First-principles data

| Formula | Symmetry | Method | Computed bandgap [eV] |
|---|---|---|---|
| Li2CuO2 | C2/m, monoclinic | HSE | 3.6 |